At the r2SCAN+rVV10 level, the reaction C2H4(g) → C2H4* (addition to dangling bonds; one C atom bonds to each site) at the two atoms of one dimer (bare Si and bare Si) on 2×1-reconstructed Si(001) with all other surface sites terminated by Cl (A$_{cell}$ = 2.36 nm²) (remark: so low a frequency is only rough) shows a lower bound on the magnitude of the unstable-mode frequency at the transition state of 159 1/cm.
According to r2SCAN+rVV10, the etch step (*N)2(*NH)Ti(NH2) + HCl(g) → (*N)2(*NH)TiCl + NH3(g) (HCl replacing NH2; Ti in place of the reacting Si atom) on β-phase Si$_3$N$_4$ (0001) surface functionalized with NH$_2$ at 6.0 groups/nm² and NH at 6.0 groups/nm² (A$_{cell}$ = 1.50 nm²) (remark: the saddle covers only a later part of the step; so low a frequency is only rough) has a lower bound on the wavenumber of the unstable (imaginary) mode at the TS of 69 1/cm.
At the r2SCAN+rVV10 level, the reaction Si3H8(g) + H* → Si2H5* + SiH4(g) (exchange with a surface group; the molecule's Si atom gives one of its own H atoms to the leaving group, and takes the surface's) at a surface Ge atom on H-covered Ge(111) (in-plane supercell area 1.25 nm²) shows a ν$_i$(TS), lower bound of 122 1/cm.
According to r2SCAN+rVV10, the reaction O-H* + InCl3 → O-InCl2* + HCl (first ligand exchange) on SiO$_2$(101) (α-cristobalite, 4.9 single silanols/nm²) (A$_{cell}$ = 1.63 nm²) (remark: so low a frequency is only rough) has a lower bound on the magnitude of the unstable-mode frequency at the transition state of 58 1/cm.
According to r2SCAN+rVV10, the etch step PF3(g) → F (on 1 Al) + PF2 (on 1 Al and 1 O) (PF3 breaking its P-F bond) on adsorbate-free (0001) surface of alpha-phase Al$_2$O$_3$ (A$_{cell}$ = 1.37 nm²) (remark: so low a frequency is only rough) has a lower bound on the wavenumber of the unstable (imaginary) mode at the TS of 119 1/cm.
At the r2SCAN+rVV10 level, the reaction SnH3* + H* → SnH2* + H2(g) (elimination from an adsorbed fragment; the group's H leaves with the other site's H) at the two atoms of one dimer (Ge-SnH3 and Ge-H) on 2×1-reconstructed Si(001) with all other surface sites terminated by H (A$_{cell}$ = 2.36 nm²) (remark: so low a frequency is only rough) shows a lower bound on the magnitude of the unstable-mode frequency at the transition state of 76 1/cm.
At the r2SCAN+rVV10 level, the etch step (*NH)2(*O)SiF + HF(g) + HF(g) → (*NH)(*O)SiF2 + *NH2 + HF(g) (HF breaking the Si-N back bond, with a second HF as the proton's relay) on amorphous Si$_2$N$_2$O with surface concentrations [NH$_2$] = 1.7 nm⁻², [OH] = 3.4 nm⁻² and [NH] = 3.4 nm⁻² (initial-state bond distances at the Si site: 1.59 Å to F, 1.64 Å to O, 1.69 and 1.71 Å to N, with the 1.71 Å bond breaking, surface cell of 1.18 nm²) (remark: one patch of a glass that a learned potential made; one site of one small amorphous model; the saddle covers only a later part of the step; the saddle covers only part of the step; the surface is metastable, as it has a lower form; so low a frequency is only rough) shows a lower bound on the wavenumber of the unstable (imaginary) mode at the TS of 152 1/cm.